r²SCAN+rVV10 predicts that rhombohedral Ca2TiSnO6 (#146) has an E_mix (ref. CaTiO3 and CaSnO3, both R-3) of 25.23 meV atom⁻¹.